Calculated properties

Ta at the Σ5 (001) twist grain boundary in fcc Cu, one solute atom per 0.64 nm² by r2SCAN (remark: not checked against measurements) → solute segregation energy at the fracture surface, lowest-energy site of both surfaces, relative to a substitutional site in bulk Cu (negative means attraction to the surface) -0.17 eV